Simulation summary

With r2SCAN+rVV10, we obtain for SnF3 [R-3c] a volume of 19.2 Å³ per atom.